* LiSbS2 (R-3m): r2SCAN meta-GGA bulk modulus B 49 GPa
* Sr₂Pt (I4/mcm, #140): r2SCAN meta-GGA bulk modulus B 36 GPa
* CaNi4Sn2 (I4/mcm): r2SCAN meta-GGA formation energy -0.32 eV atom⁻¹
* Ca₄SbBr₅ (Cmmm, #65), temperature: 300, bands: hse06, carriers: holes, doping: 19: r2SCAN's bands fitted to HSE06's (with spin-orbit coupling) HSE06+SOC band gap of the bands used 2.37 eV
* MgB₂S₄ (Imma, #74): HSE06 hybrid DFT computed E_g 2.81 eV
* GdFeO₃ (Pnma, #62), (100) surface plane: r2SCAN meta-GGA surface energy γ 1.37 J/m^2
* PbSe₄ (P2₁, #4): r2SCAN+rVV10 magnetic moment 0.00 Bohr magnetons per atom
* Y₂Ni₂O₇ (Fd-3m, #227): r2SCAN meta-GGA magnetic moment 0.00 Bohr magnetons per atom
* Zr₃NbN₄ (Pm-3m, #221): r2SCAN meta-GGA shear modulus 156 GPa, Young's modulus (Y) 393 GPa
* CsMgBi (P2₁3, #198), (111) surface plane: r2SCAN meta-GGA (remark: may be polar) surface energy γ 0.32 J/m^2
* Ta₃Au₄Cd₃ (P4/mmm, #123): GGA-PBEsol mass per unit volume 15.40 g/cc, formation energy with respect to competing phases 36 meV per atom, electronic DOS g(E_F) 0.44 per eV per atom
* EuTa₂O₆ (Pnma, #62): HSE06 hybrid DFT computed direct band gap 0.92 eV